Calculated properties

HgCaF$_{4}$ (#129), 2/2 SL | GGA-PBEsol | B$_{0}$: 94 GPa